DFT results

At the r²SCAN level, Fe3Ni13 (space group Amm2) shows a Fe 3d orbital occupancy per atom of 6.6, an occupied Fe 3d band center relative to the Fermi level of -3.34 eV, a Ni 3d orbital occupancy per atom of 8.8 and an occupied Ni 3d band center relative to the Fermi level of -2.37 eV.